HfZrSi₂, (010) film, about 11 Å thick (on the ordered crystal's own axes), with Nb for the outermost Zr by PBE → ⟨dNN⟩ 2.559 Å, thickness between the outermost atoms 9.437 Å, nearest-neighbor distance between a substituted site and the rest of the film 2.525 Å
CoNiCuSn (#11), (010)-oriented surface, 6.4 Å film by PBE → N(E) within ~0.2 eV of EF 0.985 states/eV per atom, spin polarization around the Fermi energy -50.55 %, maximum local spin moment 1.511 μ_B